DFT results

r2SCAN+rVV10 run on SiMe3Cl adsorbed on Si(100)-(2×1), with one H on each dimer atom, coverage 0.85 per nm², intact (remark: not checked against measurements) finished: adsorption energy (negative if bound) = -0.30 eV
harmonic transition-state theory on optB88-vdW//rev-vdW-DF2 run on the reaction SiI3N(C(CH3)(NCH3))(CH3)* → SiI2N(C(CH3)(NCH3))(CH3)* + I* on Si-terminated MnP-type RhSi(011) (axes b < a < c) (remark: the same calculation in rev-vdW-DF2 missed its lab check on barriers; a lower, chelated state may have been missed) finished: log10 of the forward rate constant in s⁻¹ (200 °C) = 12.4, log10 of the forward rate constant in s⁻¹ (300 °C) = 12.4, log10 of the forward rate constant in s⁻¹ (400 °C) = 12.4
detailed balance with unit sticking on optB88-vdW//rev-vdW-DF2 run on CpH adsorbed on Si-terminated TiSi(210) (axes b < c < a) (remark: the same calculation in rev-vdW-DF2 missed its lab check on binding energies) finished: log10 of the desorption rate constant in s⁻¹ (200 °C) = 8.4, log10 of the desorption rate constant in s⁻¹ (300 °C) = 10.0, log10 of the desorption rate constant in s⁻¹ (400 °C) = 11.1
LAK + Landauer transport run on CsCl-type RuAl Σ75 (3 4̄ 0)/(2 1̄1 10) asymmetric grain boundary (θ = 52.2°) with N solute atoms, lowest arrangement found, 3.0 solute atoms per nm² (remark: the same calculation in r2SCAN missed its lab check on pure metals' clean boundaries; the solute changed the boundary's structure; a lower structure may exist) finished: specific resistance added to the clean boundary's = 0.388 fΩ m², specific resistance = 1.80 fΩ m², mean electron reflection probability (incident from the (3 -4 0) grain) = 70.9 %, mean electron reflection probability (incident from the (2 -11 10) grain) = 71.0 %, Landauer conductance per area = 0.3939 ×10¹⁵ S/m²
ωB97M-V//ωB97X-D3(BJ) run on ionizing electron–Ru(NH₂)₂ collision producing Ru(NH₂) + NH₂⁺ + 2e in the gas phase (remark: not checked against measurements; a ground state's spin is unsure) finished: thermochemical threshold energy at 0 K = 14.19 eV
ωB97X-D3(BJ) run on gaseous SnMe(NH2), name: amido(methyl)tin finished: zero-point energy = 1.645 eV, lowest harmonic wavenumber = 44 cm-1, highest harmonic wavenumber = 3700 cm-1
harmonic transition-state theory on r2SCAN+rVV10//rev-vdW-DF2 run on the reaction Ru(cymene)(chd)* → Ru(cyclo[CH2CHCHCHCHCH])(cymene)* + H* on Ru(0001) precovered with 10.1 H per nm², 1.59 nm² cell, chd: 1,3-cyclohexadiene, cymene: p-cymene (remark: the same calculation in rev-vdW-DF2 missed its lab check on clean surfaces' barriers; the search may have missed a lower arrangement of the layer; may be too fast, as any rise to the separated fragments isn't counted) finished: log10 of the forward rate constant in s⁻¹ (200 °C) = 6.1, log10 of the forward rate constant in s⁻¹ (300 °C) = 7.3, log10 of the forward rate constant in s⁻¹ (400 °C) = 8.2
r²SCAN run on Pca21-phase ZrO₂ with germanium on 3.12% of its cation sites and charge-uncompensated vacancies on 1.56% of its O sites, stress-free, one quasi-random Zr31GeO63 cell, uniform polarization reversal through the tetragonal structure (remark: not checked against measurements) finished: switching barrier = 32.6 meV per formula unit, energy of the reversed state relative to the start, with the dopants left in place = 25.2 meV per formula unit, spontaneous polarization (half the charge switched along c) = 45.1 μC/cm²
ωB97M-V//ωB97X-D3(BJ) run on gaseous ClF4⁺, cation of: chlorine tetrafluoride finished: ground-state spin multiplicity = 1
HSE06 ΔSCF on r2SCAN+rVV10 geometries run on α-cristobalite SiO2(101) with 4.9 single silanols per nm², C atom (in C8H21HfN2O2; bonded to 3 H and C; one of 2 alike) of the adsorbed product of the step O-Hf(NEtMe)3* + glycol → O-Hf(NEtMe)2(OCH2CH2OH)* + HNEtMe (earlier: Hf(NEtMe)4 binds at O-H and loses NEtMe as HNEtMe), coverage 0.61 per nm² (remark: its lab check passed, but had no case like this; the product may have lower forms) finished: core-level C 1s binding energy (from the vacuum level of the adsorbate-free surface, calibrated to one measured line) = 289.91 eV
transition-state theory on r2SCAN+rVV10 (no better than guessing on published processes) run on bare W(110) surface versus an amorphous Si₃N₄ surface with 4.3 NH₂ per nm² and 4.3 NH per nm², initial uptake of HfCl4 after the inhibitor (dimethylamino)dimethyl(octyl)silane (100 Pa; a full layer wherever it stays), precursor at 10 Pa (remark: this method missed its lab check on sticking probabilities; first steps on ideal surfaces, not a film's selectivity; one patch of a glass that a learned potential made; the slab has a lower form; this approach missed its lab check on selectivity; uptake on Si3N4 may be too high; uptake on W(110) is rough) finished: log10 of the uptake rate on W(110) over that on Si3N4 (150 °C) = -6.4, log10 of the uptake rate on W(110) over that on Si3N4 (250 °C) = -6.0, log10 of the uptake rate on W(110) over that on Si3N4 (350 °C) = -6.4
transition-state theory on HSE06-D3(BJ)//r2SCAN+rVV10 run on amorphous Si3N4 with 4.3 NH2 and 4.3 NH per nm², HfCl4 adsorbed on a full inhibitor layer of benzotriazole (bound by benzotriazole + NH2* → C6H4N3* + NH3; 3.4 per nm²), 1.16 nm² cell, gas at 10 Pa (remark: not checked against measurements; one patch of a glass that a learned potential made; the slab has a lower form; with estimated vibrations) finished: log10 of the equilibrium fractional coverage by the intact molecule, ignoring reactions (250 °C) = -6.1
rev-vdW-DF2 run on an adlayer of BH on Mo(111), 1.2 nm² cell (remark: at best metastable in rev-vdW-DF2; a forced packing, past saturation) finished: mean formation energy per adsorbate (23.3 per nm², against BH3(g) and H2(g)) = -1.39 eV
r2SCAN+rVV10 run on bare Si(001)-2×1 surface, reaction GeH4(g) → GeH3* + H* (dissociative adsorption; GeH3 goes to the Ga atom and H to the Si atom) at the two atoms of one dimer (bare Si and bare Ga), 2.36 nm² cell (remark: not checked against measurements) finished: adsorption energy before reaction (negative if bound) = -0.40 eV, reaction energy (from the separated reactants to the product) = -1.62 eV
r2SCAN+rVV10 on rescaled rev-vdW-DF2 geometries run on Sn_Si defect at a site 2.1 Å beneath the Ru/Si-terminated (110) surface of CsCl-structured RuSi (remark: the same calculation in rev-vdW-DF2 missed its lab check on pure metals) finished: substitution energy (Sn taken from solid α-Sn, Si returned to solid Si) = 2.32 eV, segregation energy (from the like site 4.2 Å deep, negative if this site is favored) = 0.01 eV
PBE0-D3(BJ)//ωB97X-D3(BJ) run on gas-phase protolysis Al(CH3CH(CH3)O)(CH3)2 + HCOOH → Al(CH3CH(CH3)O)(HCOO)(CH3) + CH4 (remark: the same calculation in ωB97M-V missed its lab check on activation energies) finished: activation enthalpy at 298 K (from separated reactants, singlet path) = -74.4 kJ/mol